Calculated properties

rev-vdW-DF2 run on MoSe10Ta4 (Cm) finished: average DOS within approximately ±0.4 eV of the Fermi level = 0.548 states/eV per atom
BEEF-vdW run on Rh2CuAl (P4/mmm), neutral Cu-on-Rh antisite, 32-atom cell finished: average DOS within approximately ±0.4 eV of the Fermi level = 0.772 states/eV per atom
hybrid DFT (HSE06) run on BiGe2Y2 (P4/mbm), neutral Y-on-Bi antisite, 30-atom supercell finished: average DOS within approximately ±0.4 eV of the Fermi level = 0.414 states/eV per atom
vdW-DF2 run on SnPt3Se8 (P-3m1) finished: average DOS within approximately ±0.4 eV of the Fermi level = 0.179 states/eV per atom
DFT-LDA run on YSc2Hf3CN5 (Cm) finished: average DOS within approximately ±0.4 eV of the Fermi level = 0.187 states/eV per atom
MS-B86bl run on SnTi3 (Pm-3n) finished: average DOS within approximately ±0.4 eV of the Fermi level = 1.457 states/eV per atom
AM05 run on Mg14NiSn (P-6m2), neutral C interstitial, 32-atom supercell (remark: doubtful: the cells may differ in a second way, such as a distortion that only some of them made, so their differences needn't come from the stated change) finished: average DOS within approximately ±0.4 eV of the Fermi level = 0.382 states/eV per atom
r2SCAN+SOC run on LaZnSi (P-6m2), Ag substituting for Zn, 1 in 8 finished: average DOS within approximately ±0.4 eV of the Fermi level = 0.594 states/eV per atom